Crystal; Symmetry; Case; Theory; Remark; Result
tetragonal Ni-Au compound NiAu; P4/nmm; (0 0 1) surface, 6.9 Å thick; DFT (PBEsol); -; "DOS within ~0.2 eV of E_F 1.173 states/eV per atom; spin polarisation in the vicinity of the Fermi level -67.12 %; largest single-site spin moment (m_max) 0.569 μB; element-resolved orbital moment for the most magnetic element 0.059 μB"
triclinic Ti-Nb-Ru compound Ti3Nb2Ru5; P-1; Hf_Nb, substituted fraction x = 1/6; vdW-DF3-opt2; -; DOS within ~0.4 eV of E_F 0.714 states/eV per atom
MnFeNi2; R3m; (11-20) surface, 4.9 Å film; MEAM (force field); -; surface formation energy 1.9 J/m^2
SrMg2AuGa; I4mm; (100) surface, 6.6 Å film; DFT-LDA; -; DOS within ~0.2 eV of E_F 0.601 states/eV per atom
rhombohedral calcium silver fluoride (CaAgF3); R3c; Cu_i^{0}, 30 atoms per supercell, pure elements as reference; SG4; doubtful: it includes the strain energy of another functional's geometry; ΔE_f 2.5 eV
monoclinic Al4Ga2As3Sb3; Pm; v_As^{0} (site 2 of 3), 24-atom simulation cell; r2SCAN meta-GGA; -; "mean outward displacement of first-shell atoms from the defect site -0.131 Å; maximum host-atom displacement Δr_max 0.862 Å"
HfZrSn2Se8; P3m1; -; HISS; -; "theoretical max. energy gap near E_F 1.393 eV; theoretical energy separation between the highest filled and lowest empty states 1.393 eV"
IrPdSi2; P21/m; -; mBEEF; -; formation energy -0.6 eV/atom